Compound	System	Theory	Remark	Result
cyclo[CH(SiCl3)CHCHCHCH](ads) → cyclo[CH(SiCl2)CHCHCHCH](ads) + Cl(ads) over Si-terminated Mo5Si3 (110)	-	rev-vdW-DF2	this method missed its lab check	transition-state energy relative to the adsorbed reactant 0.99 eV; apparent activation barrier, referenced to the gas-phase reactant -0.71 eV
bare Mo(110)	one impact of a neutral 25 eV Xe atom, incident along the normal, aimed at a point 0.1 Å from the highest Mo atom, on a line that passes 0.10 Å from Mo at the top and 1.47 Å from Mo 2.1 Å below the top, slab at 0 K, at the moment of the greatest force on the projectile	r2SCAN molecular dynamics	one trajectory, not a mean	instantaneous force on the projectile 42.9 eV/Å; nearest-neighbour projectile–Mo separation d_NN 1.86 Å; depth of the impinging particle referenced to the topmost atom of the host (positive downwards) -1.66 Å
In on the P site near the interface of Al2O3 on In-terminated InP(001)	1.1 Å into the InP from interface 2, the lower cation-terminated (001) face of InP against Al2O3, at a site bonded to 4 In	HSE06 hybrid DFT	one site in one model	net spin moment of the cell at charge 0 0.00 μB; shortest bond distance from the In atom, to a neighbouring O, charge state 0 2.253 Å; IAO charge of the In atom, charge state 0 0.08 e
O-vacancy defect close to the HfO2-on-GaAs(001) interface (GaAs termination: Ga)	4.4 Å into the amorphous HfO2 from interface 2, the lower cation-terminated (001) face of GaAs against HfO2, at a site bonded to 3 Hf	r2SCAN meta-GGA	one site in one model; one charge is only metastable; a lower structure may be missing; the same calculation in HSE06 missed its lab check	defect transition level (+2/+1) above E_V of GaAs 1.27 eV
rutile GeO2 (P42/mnm) with Mo/(Mo+Ge) = 6.25% (2.2×10²¹ cm⁻³)	periodic array of neutral dopants, at the undoped r2SCAN lattice, no spin-orbit coupling	HSE06 on r2SCAN geometries	not checked against measurements	calculated average energy of the lowest majority-spin Mo d gap state above the VB edge 1.01 eV; calculated bottom of the lowest majority-spin Mo d level in the gap (above the valence band edge) 1.00 eV; calculated lowest majority-spin Mo d defect level in the band gap, top relative to the VBM 1.03 eV; occupancy of the lowest-lying majority-spin Mo d gap state 100 %; share on Mo of the lowest majority-spin Mo d level in the gap 78 %
alpha-Al2O3	Cl-on-O substitution complexed with a Hf-on-Al substitution, in its lowest form at each charge	HSE06 hybrid DFT	not checked against measurements	relaxation volume in charge state +1 with the Fermi level at the valence band maximum 22.0 Å3; relaxation volume for q = +1, E_F at the CBM 30.2 Å3
amorphous HfO2 on amorphous InGaZn4O7	O vacancy with added H (charge +3; 5.1 Å into the amorphous HfO2 from the interface; nearest its centre are H at 0.0 Å, O at 1.0 Å and O at 2.3 Å) in a stack	PBEsol on HSE06 geometries	atoms' shifts narrowly missed their lab check; one small model of the interface; includes a wider rearrangement of the stack; atoms move off their sites; the passivant doesn't stay bonded at the defect; the defect has rebonded away from its first site	initial-state O 1s BE with the defect minus that without it, for one atom 2.7 Å from the defect center 0.57 eV; initial-state O 1s BE with the defect minus that without it, for one atom 2.8 Å from the defect center 0.69 eV; initial-state O 1s BE with the defect minus that without it, for one atom 3.1 Å from the defect center 0.74 eV; initial-state Hf 4f BE with the defect minus that without it, for one atom 3.1 Å from the defect center 0.21 eV; defect-induced Hf 4f core-level binding energy shift (initial-state approximation, mean of 2 atoms at 3.3 Å from the defect centre) 0.32 eV; initial-state O 1s BE with the defect minus that without it, for one atom 3.5 Å from the defect center 0.19 eV
amorphous In-Zn oxide (In:Zn = 2:1)	Zn atom (bonded to 4 O; 2.79 Å from the defect) at interstitial H (charge -1; as H on metal; nearest metals In at 1.9 Å, In at 2.0 Å, Zn at 2.5 Å, Zn at 2.8 Å and In at 3.0 Å)	HSE06 on r2SCAN geometries	such values missed their lab check; a learned potential made the glass; usually not the lowest form at this charge	electric quadrupole interaction constant C_Q(⁶⁷Zn) -22.4 MHz